Computed values

hybrid DFT (HSE06) gives the W_In-N_O associate in c-diindium trioxide (most stable configuration of each charge state) (remark: the pair may not be bound; not checked against measurements) a (+4/+2) charge transition level above the VBM at -1.5% hydrostatic volume change of 0.471 eV, a (+4/+2) charge transition level above the VBM at +1.5% hydrostatic volume change of 0.634 eV, a thermodynamic transition level +4/+2 above the valence band edge for -2% biaxial strain on (001), in the most stable defect orientation of 0.440 eV, a thermodynamic transition level +4/+2 above the valence band edge for +2% biaxial strain on (001), in the most stable defect orientation of 0.666 eV, a defect level E(+4/+2) − E_v in the most stable orientation, uniaxially stressed along [110] to -1% strain of 0.545 eV and a defect level E(+4/+2) − E_v in the most stable orientation, uniaxially stressed along [110] to +1% strain of 0.572 eV.

r2SCAN+rVV10 gives the etch step SF6(g) → F (on 1 Ga) + SF5 (on 1 N) (SF6 breaking its S-F bond) on (101̄0) face of GaN with no preadsorbed species (cell area 0.99 nm²) a ZPE(adsorbed reactant state) − ZPE(separated reactants) of 0.01 eV and a ΔZPE of reaction, from isolated reactants to product of -0.01 eV.

r2SCAN+rVV10 gives a C atom (bonded to 2 H, N and C; C-N 1.47 Å, C-C 1.52 Å) of intact adsorbed Hf(NEtMe)4 on 0.25 ML O(hcp)/Ru(0001)-(2×2) (adsorption density 0.57 nm⁻²) a shortest C–H bond length of 1.09 Å, a d_max(C–H) of 1.14 Å and a z coordinate relative to the highest non-hydrogen atom of the slab without adsorbate of 1.4 Å.

HSE06 ΔSCF on r2SCAN+rVV10 geometries gives a surface Zr atom (bonded to 6 O, and to O of the adsorbate; 1.3 Å below the adsorbate-free surface's top heavy atom) beside intact adsorbed EtCOOH on pristine monoclinic ZrO₂(1̄11) (adsorption density 0.75 nm⁻²) (remark: its lab check passed, but had no case like this; its calibration, in a metal, may not carry over; at best metastable, as a reacted form is lower; a bond of the surface opens; less sure for a transition metal in a compound) a binding energy E_b of the zirconium 3d5/2 level with respect to the vacuum level of the surface without adsorbates (calibrated to one measured line) of 186.87 eV.

ωB97M-V/SMD//B3LYP-D4 gives the third intermediate in the aqueous cleavage of the Ti-O bond of Ti(OH)3-OSi(OH)3 (a cluster model of a silicate of Ti) by H2O2 (keeping its O-O bond) (3 further explicit waters, etchant at 1 mol/L, a path on which the metal first binds the new group; at this point: with the bond whole and a new group other than water on the metal) a Ti-O Wiberg bond order (bond to the leaving group) of 0.79, a central Ti atomic charge (IAO) of 1.47 e and an IAO charge q(O) of the leaving atom of -0.93 e.

RPBE//rev-vdW-DF2 gives (CH₃)₃CNH₂ on Ir(111) in the presence of preadsorbed EtCp (1.9 ligands/nm²) (supercell area of 1.61 nm²) (remark: the same calculation in rev-vdW-DF2 missed its lab check on clean surfaces) an E_ads (negative if bound) of 0.06 eV.

hybrid DFT (HSE06) gives the point defect Li_C in cubic diamond (carbon) (charge -2, spin 1/2, about C3v symmetry, nucleus: Li with 7 C at 1.70 to 2.40 Å, part of the defect, 1.86 Å from the atom with the most spin) a smallest-magnitude principal component of the ⁷Li HFC tensor of 5.69 MHz, an intermediate-magnitude principal value of the ⁷Li hyperfine tensor of 5.69 MHz and a largest-magnitude principal component of the ⁷Li HFC tensor of 24.5 MHz.

HISS predicts that a Ga vacancy near the interface of SiO2 on the polar faces of Al0.25Ga0.75N (5.8 Å into the Al0.25Ga0.75N from interface 1, the metal face, (0001), of Al0.25Ga0.75N against SiO2, at a site bonded to 4 N) (remark: one site in one model; not converged with the cell's size; an unsure charge correction; the same calculation in HSE06 missed its lab check) has a thermodynamic charge-state transition energy (-1/-2) from the valence band top of Al₀.₂₅Ga₀.₇₅N of 2.39 eV and a thermodynamic charge-state transition energy (-2/-3) from the valence band top of Al₀.₂₅Ga₀.₇₅N of 2.76 eV.

DFT (r2SCAN) predicts that the La_Hf-C_O associate in monoclinic hafnium(IV) oxide (space group P2₁/c, no. 14) (O site with Hf coordination number 4 and average bond distance 2.20 Å, supercell moment 0 μB for charge -1, 1 μB for charge -2, metastable atomic arrangement for charge -1) (remark: a lower electronic state was found; such values missed their lab check) has a structural relaxation energy of the q = -1 state from the atomic positions of the q = -2 state of 0.76 eV, a Huang–Rhys factor for lattice relaxation after the charge-state change -2 → -1, evaluated in charge state -1 of 22, an effective phonon energy at charge -1, -1/-2 configuration coordinate of 26 meV, a structural relaxation energy of the q = -2 state from the atomic positions of the q = -1 state of 0.79 eV, a Huang–Rhys factor for lattice relaxation after the charge-state change -1 → -2, evaluated in charge state -2 of 23 and an effective phonon energy at charge -2, -1/-2 configuration coordinate of 26 meV.

HSE06+D3(BJ)//r2SCAN+rVV10 predicts that Mn_6 on Si(111):CH₃, one CH₃ per outermost Si atom (non-reacted adsorption configuration) (remark: the same calculation in r2SCAN+rVV10 missed its lab check; may include a change of the surface itself; another search's cluster is lower in this method; rests on an intact structure that is metastable against reacting with the surface; its magnetic state differs between methods; the flat form isn't level) has an energy change on going from the flat-lying to the heaped or upright form of -0.84 eV.

DFT (LDA) gives cubic zinc-blende Zn₀.₆₇Mg₀.₃₃O with 16.7% of the cations substituted by Ca (unstressed, disorder represented by a single Zn₂₄Mg₁₆Ca₈O₄₈ quasirandom cell) (remark: not checked against measurements) a relative energy (wurtzite phase = 0) of 40.0 meV per formula unit.

transition-state theory with Eckart tunneling on ωB97M-V//ωB97X-D3(BJ) predicts that the bimolecular gas-phase exchange RuH₂(O)F₂ + SiH₄ → RuH₃(O)F + SiH₃F (remark: not checked against measurements; a species has a lower, rearranged form) has a decadic logarithm of the reaction rate constant in cm³ per molecule per second at 100 °C in the high-pressure limit of -18.4, a decadic logarithm of the reaction rate constant in cm³ per molecule per second at 200 °C in the high-pressure limit of -17.3, a decadic logarithm of the reaction rate constant in cm³ per molecule per second at 300 °C in the high-pressure limit of -16.6 and a decadic logarithm of the reaction rate constant in cm³ per molecule per second at 400 °C in the high-pressure limit of -16.1.

r2SCAN ΔSCF on r2SCAN+rVV10 geometries gives an O atom (in C2H6GaO3; bonded to 2 O) of the adsorbed product of the step O-GaMe2* + O3 → O-GaMe(OOOMe)* (earlier: GaMe3 binds at O-H and loses Me as CH4) on α-cristobalite SiO₂(101) slab with single (Q3) silanols at a coverage of 4.9 nm⁻² (adsorption density 0.61 nm⁻²) (remark: not checked against measurements; the product may have lower forms) an initial-state part of the O 1s shift (relative to O bonded to 2 O in gaseous O3) of -5.10 eV.

DFT (r2SCAN) gives a vacancy of Ge next to interstitial H in rutile GeO2 (space group P42/mnm) (charge -3, Cs symmetry, local vibrational mode: the 2nd highest of 2, a bend or wag of H across its bond to O) a harmonic vibrational frequency of 1220 cm-1, a harmonic vibrational frequency of the deuterated defect (H → D) of 940 cm-1 and a harmonic wavenumber after ¹⁶O → ¹⁸O isotopic substitution of one oxygen atom 0.99 Å from the defect's hydrogen of 1213 cm-1.

PBEsol on HSE06 geometries predicts that the Ti_Hf-Al_Zr associate in hafnium zirconate (space group Pc, no. 7) (polar orthorhombic phase, Hf and Zr in alternate (001) planes, charge 0, spin 1/2, about C1 symmetry, nucleus: Zr with 7 O at 2.03 to 2.46 Å, 2.46 Å from the atom with the most spin) (remark: a lower, rearranged state exists) has a C_Q(⁹¹Zr) of -31.8 MHz and an integrated spin magnetization in the atom's Voronoi volume of -0.007 electrons.

DFT (r2SCAN) predicts that an O atom (bonded to 1 In, 1 Ga and 2 Zn; 3.13 Å from the defect) at interstitial H (charge -1; as H on metal; nearest metals Zn at 1.6 Å, Zn at 1.8 Å, In at 2.6 Å, Ga at 3.1 Å and Ga at 3.4 Å) in a-In–Ga–Zn–O with cation ratio In:Ga:Zn = 2:3:1 (remark: not checked against measurements; a learned potential made the glass; usually not the lowest form at this charge; includes a lasting rearrangement of the glass; without the cell's charged background, about 0.2 eV higher per unit of positive charge; with the core hole its sign may differ) has an initial-state O 1s binding energy relative to the average for oxygen in the defect-free film of 0.73 eV and a defect-induced initial-state shift in the O 1s binding energy of the same atom of 0.12 eV.

DFT (r2SCAN) predicts that an unsupported (0001) film with a thickness of 0.22 nm, made of rhenium (space group P6₃/mmc, no. 194) (1 atom thick, at 300 K, current in the [112̄0] direction) (remark: not checked against measurements; the relaxation wasn't fully converged; magnetic here, unlike the bulk, perhaps spuriously) has a ballistic-limit G/W of 9.14 G₀/nm, a ballistic electrical conductance divided by cross-section area of 3.17 ×10¹⁵ S/m², a (G_bal/A)/(G_bal/A)_bulk of 2.86, a (σ/τ)/(σ/τ)_bulk at equal constant τ of 4.38 and a majority-spin fraction of the ballistic conductance of 47 %.

r2SCAN+rVV10 gives the reaction O-H* + InMe2(dmp) → O-InMe(dmp)* + CH4 (first ligand exchange; dmp = 3-dimethylaminopropyl) on hydroxylated rutile-phase SnO₂(110) bearing 4.7 terminal and 4.7 bridging OH groups per nm² (1.29 nm² supercell) (remark: not checked against measurements; sensitive to the slab's thickness) a reactant adsorption energy (negative if bound) of -0.69 eV.

rev-vdW-DF2//r2SCAN+rVV10 predicts that the reaction Sn(dmae)2* + 2 F* → Sn vacancy + SnF2(dmae)2(g) (dmae = 2-dimethylaminoethoxide) at a top Sn atom (originally bonded to 6 F) on SnF4(001) (1.65 nm² cell) (remark: not checked against measurements) has an energy change on desorption of the etch product of 3.69 eV.

r2SCAN molecular dynamics gives one impact of a neutral 5 eV F atom on free-standing single-layer hexagonal BN (0° incidence (along the normal), aimed 0.1 Å from the top B atom, passing a top B at 0.10 Å and a top N at 1.38 Å, slab temperature 0 K, depths from the uppermost host atom, positive into the slab) (remark: one trajectory, not a mean) an E_kin,proj(t = 1.2 fs) of 5.42 eV, an E_kin,proj(t = 9.7 fs) of 5.54 eV, an E_kin,proj(t = 18 fs) of 5.60 eV, an E_kin,proj(t = 26.5 fs) of 0.85 eV, an E_kin,proj(t = 32.4 fs) of 0.51 eV and an E_kin,proj(t = 54.7 fs) of 0.96 eV.

optB88-vdW//rev-vdW-DF2 gives Ni(CH₂CHCH₂)₂ on the Ni/Si-terminated (111) surface of NiSi at an initial H coverage of 2.6 atoms nm⁻² (supercell area of 1.16 nm²) (remark: the same calculation in rev-vdW-DF2 missed its lab check on clean surfaces; the layer rearranges into a higher form than its reference, and a lower one may exist) an E_ads (negative if bound) of -2.35 eV and a ΔE_ads relative to the clean surface (positive = weaker adsorption) of 0.89 eV.

r2SCAN ΔSCF on r2SCAN+rVV10 geometries predicts that a Cl atom (bonded to Ta; Cl-Ta 2.30 Å) of intact adsorbed TaCl5 on Mo(110)-(2×1)-O (θ = 1/2, 3-fold hollow sites) (adsorption density 0.89 nm⁻²) (remark: not checked against measurements; at best metastable, as a reacted form is lower) has an initial-state part of the Cl 2p3/2 shift (relative to Cl bonded to Ta in gaseous TaCl5, a mean over 5 such atoms, after adding the adsorbate-free surface's work function) of -0.10 eV.

PBE0-D3(BJ)//ωB97X-D3(BJ) gives the gas-phase dissociative ionization e⁻ + SbH(iPr)2 → Sb(iPr)2 + H⁺ + 2 e⁻ (remark: not checked against measurements) a 0 K thermochemical threshold energy of 16.38 eV.

HISS gives regular As-As bond + N, near the Al₂O₃/In₀.₅Ga₀.₅As(001) interface, As-terminated (1.2 Å beneath the top (001) surface of In₀.₅Ga₀.₅As, As-terminated, in contact with Al₂O₃, interface 1) (remark: one site in one model; a metastable level in HSE06; includes a wider rearrangement of the stack; the same calculation in HSE06 missed its lab check) a thermodynamic charge-state transition energy (+1/0) from the valence band top of In₀.₅Ga₀.₅As of 0.21 eV and a thermodynamic charge-state transition energy (0/-1) from the valence band top of In₀.₅Ga₀.₅As of 0.46 eV.